Computed values

[MACE-MPA-0+D3(BJ) (machine-learned potential)] Sn4SeS7 in P3m1: softest optical mode frequency at q = 0 (negative if unstable) = 70.01 cm-1
[SevenNet-l3i5 (machine-learned potential)] HfMoN2 in P-6m2: softest optical mode frequency at q = 0 (negative if unstable) = 130.4 cm-1
[DFT (LDA)] Ga3PAsSb in P3m1: softest optical mode frequency at q = 0 (negative if unstable) = 47.30 cm-1
[MACE-MPA-0 (machine-learned potential)] TiNbO4 in P21/c, #14: softest optical mode frequency at q = 0 (negative if unstable) = -63.76 cm-1
[PET-OMat-S (machine-learned potential)] Pb6S5Se in P-3m1, #164: softest optical mode frequency at q = 0 (negative if unstable) = 24.25 cm-1
[SevenNet-l3i5 (machine-learned potential)] AuInSn in R-3m, #166: softest optical mode frequency at q = 0 (negative if unstable) = 27.50 cm-1
[AM05] CuZnAl4 in I422, #97: softest optical mode frequency at q = 0 (negative if unstable) = 126.2 cm-1
[MACE-MPA-0+D3(BJ) (machine-learned potential)] MnReS4 in P-1: softest optical mode frequency at q = 0 (negative if unstable) = 88.79 cm-1